Sc2TiO5 [Cmc21]; DFT-r2SCAN; band gap's slope at 300 K (by vibrations at a fixed lattice): -0.46 meV/K; band gap's zero point shift (by vibrations at a fixed lattice): -635 meV; band gap's shift at 300 K (by vibrations at a fixed lattice): -693 meV
monoclinic indium(II) selenide; DFT-r2SCAN; band gap's slope at 300 K (by vibrations at a fixed lattice): -0.55 meV/K; band gap's zero point shift (by vibrations at a fixed lattice): -58 meV; band gap's shift at 300 K (by vibrations at a fixed lattice): -190 meV
MgCdSe2 [P3m1]; DFT-r2SCAN; band gap's slope at 300 K (by thermal expansion): -0.01 meV/K; band gap's zero point shift (by thermal expansion): -11 meV; band gap's shift at 300 K (by thermal expansion): -9 meV
TcP3 [Pnma]; DFT-r2SCAN; band gap's slope at 300 K (by thermal expansion): 0.01 meV/K; band gap's zero point shift (by thermal expansion): 3 meV; band gap's shift at 300 K (by thermal expansion): 5 meV
Zn2SeS [P-4m2]; DFT-r2SCAN; band gap's slope at 300 K: -0.49 meV/K; band gap's zero point shift: -100 meV; band gap's shift at 300 K: -198 meV; band gap's change from 0 to 300 K: -98 meV; mean electronic permittivity: 5.90
MgSb2O4 [P42/mbc]; DFT-r2SCAN; band gap's slope at 300 K (by thermal expansion): 0.06 meV/K; band gap's zero point shift (by thermal expansion): 23 meV; band gap's shift at 300 K (by thermal expansion): 32 meV
Cu2BeSiS4 [I-42m]; DFT-r2SCAN; band gap's slope at 300 K (by vibrations at a fixed lattice): -0.16 meV/K; band gap's zero point shift (by vibrations at a fixed lattice): -105 meV; band gap's shift at 300 K (by vibrations at a fixed lattice): -120 meV
1T-hafnium(IV) sulfide; DFT-r2SCAN; band gap's slope at 300 K (by vibrations at a fixed lattice): -0.21 meV/K; band gap's zero point shift (by vibrations at a fixed lattice): -118 meV; band gap's shift at 300 K (by vibrations at a fixed lattice): -146 meV
β-trisilicon tetranitride; DFT-r2SCAN; band gap's slope at 300 K (by thermal expansion): -0.02 meV/K; band gap's zero point shift (by thermal expansion): -30 meV; band gap's shift at 300 K (by thermal expansion): -32 meV
LaRhO3 (lanthanum rhodium oxide) [Pnma]; DFT-r2SCAN; band gap's slope at 300 K (by vibrations at a fixed lattice): -0.38 meV/K; band gap's zero point shift (by vibrations at a fixed lattice): -161 meV; band gap's shift at 300 K (by vibrations at a fixed lattice): -230 meV
InGe2TaO8 [I-4m2]; DFT-r2SCAN; band gap's slope at 300 K (by vibrations at a fixed lattice): -0.79 meV/K; band gap's zero point shift (by vibrations at a fixed lattice): -495 meV; band gap's shift at 300 K (by vibrations at a fixed lattice): -626 meV
antifluorite disodium selenide; DFT-r2SCAN; band gap's slope at 300 K (by vibrations at a fixed lattice): -0.78 meV/K; band gap's zero point shift (by vibrations at a fixed lattice): -183 meV; band gap's shift at 300 K (by vibrations at a fixed lattice): -339 meV
Hg3BeS4 [I-42m]; DFT-r2SCAN; band gap's slope at 300 K (by thermal expansion): -0.04 meV/K; band gap's zero point shift (by thermal expansion): -14 meV; band gap's shift at 300 K (by thermal expansion): -19 meV
roquesite (copper indium disulfide); DFT-r2SCAN; band gap's slope at 300 K (by thermal expansion): -0.10 meV/K; band gap's zero point shift (by thermal expansion): -21 meV; band gap's shift at 300 K (by thermal expansion): -39 meV
La3AgSnSe7 [P63]; DFT-r2SCAN; band gap's slope at 300 K (by vibrations at a fixed lattice): -0.74 meV/K; band gap's zero point shift (by vibrations at a fixed lattice): -114 meV; band gap's shift at 300 K (by vibrations at a fixed lattice): -275 meV
wurtzite boron monophosphide; DFT-r2SCAN; band gap's slope at 300 K (by vibrations at a fixed lattice): -0.11 meV/K; band gap's zero point shift (by vibrations at a fixed lattice): -104 meV; band gap's shift at 300 K (by vibrations at a fixed lattice): -117 meV
FeSi4P4 [P1]; DFT-r2SCAN; band gap's slope at 300 K (by thermal expansion): 0.00 meV/K; band gap's zero point shift (by thermal expansion): -2 meV; band gap's shift at 300 K (by thermal expansion): -1 meV
rhombohedral diindium trioxide; DFT-r2SCAN; band gap's slope at 300 K (by thermal expansion): -0.17 meV/K; band gap's zero point shift (by thermal expansion): -53 meV; band gap's shift at 300 K (by thermal expansion): -80 meV
α-Ga4GeO8 [C2/m]; DFT-r2SCAN; band gap's slope at 300 K (by vibrations at a fixed lattice): -0.65 meV/K; band gap's zero point shift (by vibrations at a fixed lattice): -522 meV; band gap's shift at 300 K (by vibrations at a fixed lattice): -626 meV
scheelite-type hafnium germanate; DFT-r2SCAN; band gap's slope at 300 K (by thermal expansion): -0.09 meV/K; band gap's zero point shift (by thermal expansion): -42 meV; band gap's shift at 300 K (by thermal expansion): -56 meV
BeCdSn2P4 [I-4]; DFT-r2SCAN; band gap's slope at 300 K (by thermal expansion): -0.02 meV/K; band gap's zero point shift (by thermal expansion): -9 meV; band gap's shift at 300 K (by thermal expansion): -11 meV
InAl3N4 [Cm]; DFT-r2SCAN; band gap's slope at 300 K (by vibrations at a fixed lattice): -0.37 meV/K; band gap's zero point shift (by vibrations at a fixed lattice): -281 meV; band gap's shift at 300 K (by vibrations at a fixed lattice): -342 meV
rhombohedral barium metatitanate [R3m]; DFT-r2SCAN; band gap's slope at 300 K (by thermal expansion): 0.17 meV/K; band gap's zero point shift (by thermal expansion): 20 meV; band gap's shift at 300 K (by thermal expansion): 56 meV
orthorhombic lithium indium disulfide; DFT-r2SCAN; band gap's slope at 300 K (by thermal expansion): -0.12 meV/K; band gap's zero point shift (by thermal expansion): -21 meV; band gap's shift at 300 K (by thermal expansion): -42 meV